crystal  space group  case  theory  remark  result
Cr3Si-type Mo3Al  -  r²SCAN geometry  HSE06 + Boltzmann transport with a constant relaxation time  the same calculation in r2SCAN missed its lab check on Hall coefficients for a constant mean free path; the mean Hall coefficient's sign depends on the scattering that is assumed  ordinary R_H at 295 K (low-field limit, negative if electron-like) -0.367 ×10⁻¹⁰ m³/C
CaCoSi  P4/nmm, #129  r²SCAN geometry  LAK + Boltzmann transport with a constant mean free path  the same calculation in r2SCAN missed its lab check; without dispersion, so weakly bound layers or chains may lie too far apart  ordinary R_H at 295 K (H ∥ a, low-field limit, negative if electron-like) 3.77 ×10⁻¹⁰ m³/C; low-field ordinary Hall coefficient R_H at 295 K for B ∥ c 2.64 ×10⁻¹⁰ m³/C; ordinary Hall coefficient R_0 in the weak-field limit at 295 K, averaged over directions (negative for electron-like carriers) 3.40 ×10⁻¹⁰ m³/C
SrPdGe3  I4mm, #107  r²SCAN geometry  LAK + Boltzmann transport with a constant relaxation time  the same calculation in r2SCAN missed its lab check on Hall coefficients for a constant mean free path; a component's sign depends on the scattering that is assumed  ordinary R_H at 295 K (H ∥ a, low-field limit, negative if electron-like) 2.06 ×10⁻¹⁰ m³/C; low-field ordinary Hall coefficient R_H at 295 K for B ∥ c 3.62 ×10⁻¹⁰ m³/C; ordinary Hall coefficient R_0 in the weak-field limit at 295 K, averaged over directions (negative for electron-like carriers) 2.58 ×10⁻¹⁰ m³/C
skutterudite BaRu4Sb12  -  r²SCAN geometry  LAK + Boltzmann transport with a constant relaxation time  the same calculation in r2SCAN missed its lab check on Hall coefficients for a constant mean free path; the mean Hall coefficient's sign depends on the scattering that is assumed  ordinary R_H at 295 K (low-field limit, negative if electron-like) -3.00 ×10⁻¹⁰ m³/C
half-Heusler MgPdSb  F-43m, #216  r²SCAN geometry  PBEsol + Boltzmann transport with a constant mean free path  the same calculation in r2SCAN missed its lab check  ordinary R_H at 295 K (low-field limit, negative if electron-like) 2.26 ×10⁻¹⁰ m³/C
Li2La2Si3  Cmcm, #63  crystal structure from r2SCAN, cell edges a, c, b in order of increasing length  LAK + Boltzmann transport with a constant relaxation time  the same calculation in r2SCAN missed its lab check on Hall coefficients for a constant mean free path; the mean Hall coefficient's sign depends on the scattering that is assumed; so anisotropic that a polycrystal's value can lie far from the mean  ordinary R_H at 295 K (H ∥ a, low-field limit, negative if electron-like) -18.4 ×10⁻¹⁰ m³/C; low-field ordinary Hall constant at 295 K for a field applied along the b direction (positive if hole-like) 35.6 ×10⁻¹⁰ m³/C; low-field ordinary Hall coefficient R_H at 295 K for B ∥ c 16.6 ×10⁻¹⁰ m³/C; ordinary Hall coefficient R_0 in the weak-field limit at 295 K, averaged over directions (negative for electron-like carriers) 11.3 ×10⁻¹⁰ m³/C
MgZr2  R-3m  r2SCAN structure  r²SCAN with spin–orbit coupling + Boltzmann transport with a constant relaxation time  the same calculation in r2SCAN missed its lab check on Hall coefficients for a constant mean free path; the mean Hall coefficient's sign depends on the scattering that is assumed; so anisotropic that a polycrystal's value can lie far from the mean  ordinary R_H at 295 K (H ∥ a, low-field limit, negative if electron-like) -6.96 ×10⁻¹⁰ m³/C; low-field ordinary Hall coefficient R_H at 295 K for B ∥ c -5.47 ×10⁻¹⁰ m³/C; ordinary Hall coefficient R_0 in the weak-field limit at 295 K, averaged over directions (negative for electron-like carriers) -6.47 ×10⁻¹⁰ m³/C
shandite-type Pd3Pb2Se2  -  r²SCAN geometry  HSE06 + Boltzmann transport with a constant mean free path  the same calculation in r2SCAN missed its lab check; the mean Hall coefficient's sign depends on the scattering that is assumed  ordinary R_H at 295 K (H ∥ a, low-field limit, negative if electron-like) 8.27 ×10⁻¹⁰ m³/C; low-field ordinary Hall coefficient R_H at 295 K for B ∥ c 6.16 ×10⁻¹⁰ m³/C; ordinary Hall coefficient R_0 in the weak-field limit at 295 K, averaged over directions (negative for electron-like carriers) 7.57 ×10⁻¹⁰ m³/C
Zr5Ge3  P63/mcm, #193  r²SCAN geometry  r²SCAN with spin–orbit coupling + Boltzmann transport with a constant mean free path  the same calculation in r2SCAN missed its lab check  ordinary R_H at 295 K (H ∥ a, low-field limit, negative if electron-like) -1.77 ×10⁻¹⁰ m³/C; low-field ordinary Hall coefficient R_H at 295 K for B ∥ c 9.45 ×10⁻¹⁰ m³/C; ordinary Hall coefficient R_0 in the weak-field limit at 295 K, averaged over directions (negative for electron-like carriers) 1.97 ×10⁻¹⁰ m³/C
C15 LaNi2  -  r²SCAN geometry  PBEsol + Boltzmann transport with a constant relaxation time  the same calculation in r2SCAN missed its lab check on Hall coefficients for a constant mean free path  ordinary R_H at 295 K (low-field limit, negative if electron-like) 3.06 ×10⁻¹⁰ m³/C
rocksalt lanthanum monotelluride  -  r²SCAN geometry  HSE06 + Boltzmann transport with a constant mean free path  the same calculation in r2SCAN missed its lab check; without dispersion, so weakly bound layers or chains may lie too far apart  ordinary R_H at 295 K (low-field limit, negative if electron-like) -3.41 ×10⁻¹⁰ m³/C
L21 Ni2CuSn  -  r²SCAN geometry  PBEsol + Boltzmann transport with a constant relaxation time  the same calculation in r2SCAN missed its lab check on Hall coefficients for a constant mean free path; the lattice has imaginary phonons at 295 K in one or more functionals  ordinary R_H at 295 K (low-field limit, negative if electron-like) 0.272 ×10⁻¹⁰ m³/C
Hf5Sn4  P63/mcm, #193  r²SCAN geometry  LAK + Boltzmann transport with a constant relaxation time  the same calculation in r2SCAN missed its lab check on Hall coefficients for a constant mean free path; so anisotropic that a polycrystal's value can lie far from the mean  ordinary R_H at 295 K (H ∥ a, low-field limit, negative if electron-like) 3.27 ×10⁻¹⁰ m³/C; low-field ordinary Hall coefficient R_H at 295 K for B ∥ c -0.805 ×10⁻¹⁰ m³/C; ordinary Hall coefficient R_0 in the weak-field limit at 295 K, averaged over directions (negative for electron-like carriers) 1.91 ×10⁻¹⁰ m³/C
Nb2B3  Cmcm, #63  r2SCAN-relaxed structure, c < a < b  PBEsol + Boltzmann transport with a constant mean free path  the same calculation in r2SCAN missed its lab check  ordinary R_H at 295 K (H ∥ a, low-field limit, negative if electron-like) -0.444 ×10⁻¹⁰ m³/C; low-field ordinary Hall constant at 295 K for a field applied along the b direction (positive if hole-like) -0.148 ×10⁻¹⁰ m³/C; low-field ordinary Hall coefficient R_H at 295 K for B ∥ c -0.826 ×10⁻¹⁰ m³/C; ordinary Hall coefficient R_0 in the weak-field limit at 295 K, averaged over directions (negative for electron-like carriers) -0.472 ×10⁻¹⁰ m³/C
Ti2Rh6B  Fm-3m, #225  r²SCAN geometry  PBEsol + Boltzmann transport with a constant mean free path  the same calculation in r2SCAN missed its lab check  ordinary R_H at 295 K (low-field limit, negative if electron-like) 0.191 ×10⁻¹⁰ m³/C
TiNiSi-type LaPtSn  Pnma  r2SCAN structure, axes b < a < c  PBEsol + Boltzmann transport with a constant relaxation time  the same calculation in r2SCAN missed its lab check on Hall coefficients for a constant mean free path; the mean Hall coefficient's sign depends on the scattering that is assumed; so anisotropic that a polycrystal's value can lie far from the mean  ordinary R_H at 295 K (H ∥ a, low-field limit, negative if electron-like) 7.00 ×10⁻¹⁰ m³/C; low-field ordinary Hall constant at 295 K for a field applied along the b direction (positive if hole-like) -4.40 ×10⁻¹⁰ m³/C; low-field ordinary Hall coefficient R_H at 295 K for B ∥ c 4.39 ×10⁻¹⁰ m³/C; ordinary Hall coefficient R_0 in the weak-field limit at 295 K, averaged over directions (negative for electron-like carriers) 2.33 ×10⁻¹⁰ m³/C
InTaSe2  P-6m2  -  PBEsol + Boltzmann transport with electron-phonon scattering  the same calculation in r2SCAN missed its lab check on Hall coefficients for a constant mean free path; the lattice has imaginary phonons at 295 K in one or more functionals; the phonons aren't converged  ordinary R_H at 295 K (H ∥ a, low-field limit, negative if electron-like) 6.84 ×10⁻¹⁰ m³/C; low-field ordinary Hall coefficient R_H at 295 K for B ∥ c -0.300 ×10⁻¹⁰ m³/C; ordinary Hall coefficient R_0 in the weak-field limit at 295 K, averaged over directions (negative for electron-like carriers) 4.46 ×10⁻¹⁰ m³/C; phonon-limited Hall mobility at 295 K from direction-averaged transport coefficients 7.1 cm2/V·s
anti-Th3P4-type La4Sb3  -  r²SCAN geometry  r²SCAN + Boltzmann transport with a constant relaxation time  this method missed its lab check on Hall coefficients for a constant mean free path; without dispersion, so weakly bound layers or chains may lie too far apart; the mean Hall coefficient's sign depends on the scattering that is assumed  ordinary R_H at 295 K (low-field limit, negative if electron-like) 0.940 ×10⁻¹⁰ m³/C
Zr5Sn3  P63/mcm, #193  r²SCAN geometry  HSE06 + Boltzmann transport with a constant mean free path  the same calculation in r2SCAN missed its lab check; a component's sign depends on the scattering that is assumed  ordinary R_H at 295 K (H ∥ a, low-field limit, negative if electron-like) 1.31 ×10⁻¹⁰ m³/C; low-field ordinary Hall coefficient R_H at 295 K for B ∥ c 16.4 ×10⁻¹⁰ m³/C; ordinary Hall coefficient R_0 in the weak-field limit at 295 K, averaged over directions (negative for electron-like carriers) 6.35 ×10⁻¹⁰ m³/C
Ta3Ga2  P4/mbm, #127  r²SCAN geometry  PBEsol + Boltzmann transport with a constant relaxation time  the same calculation in r2SCAN missed its lab check on Hall coefficients for a constant mean free path; so anisotropic that a polycrystal's value can lie far from the mean  ordinary R_H at 295 K (H ∥ a, low-field limit, negative if electron-like) 3.24 ×10⁻¹⁰ m³/C; low-field ordinary Hall coefficient R_H at 295 K for B ∥ c -0.175 ×10⁻¹⁰ m³/C; ordinary Hall coefficient R_0 in the weak-field limit at 295 K, averaged over directions (negative for electron-like carriers) 2.10 ×10⁻¹⁰ m³/C
CsCl-type ScZn  -  -  PBEsol + Boltzmann transport with electron-phonon scattering  the same calculation in r2SCAN missed its lab check on Hall coefficients for a constant mean free path; may not be converged  ordinary R_H at 295 K (low-field limit, negative if electron-like) 0.048 ×10⁻¹⁰ m³/C
RhZn  Pm-3m  r2SCAN structure  LAK + Boltzmann transport with a constant mean free path  the same calculation in r2SCAN missed its lab check  ordinary R_H at 295 K (low-field limit, negative if electron-like) 1.58 ×10⁻¹⁰ m³/C
CaIrSi3  I4mm, #107  r²SCAN geometry  r²SCAN + Boltzmann transport with a constant mean free path  this method missed its lab check  ordinary R_H at 295 K (H ∥ a, low-field limit, negative if electron-like) 3.09 ×10⁻¹⁰ m³/C; low-field ordinary Hall coefficient R_H at 295 K for B ∥ c -0.050 ×10⁻¹⁰ m³/C; ordinary Hall coefficient R_0 in the weak-field limit at 295 K, averaged over directions (negative for electron-like carriers) 2.04 ×10⁻¹⁰ m³/C
1T-rhodium ditelluride  P-3m1, #164  r²SCAN geometry  r²SCAN with spin–orbit coupling + Boltzmann transport with a constant mean free path  the same calculation in r2SCAN missed its lab check; without dispersion, so weakly bound layers or chains may lie too far apart  ordinary R_H at 295 K (H ∥ a, low-field limit, negative if electron-like) 1.08 ×10⁻¹⁰ m³/C; low-field ordinary Hall coefficient R_H at 295 K for B ∥ c 3.31 ×10⁻¹⁰ m³/C; ordinary Hall coefficient R_0 in the weak-field limit at 295 K, averaged over directions (negative for electron-like carriers) 1.82 ×10⁻¹⁰ m³/C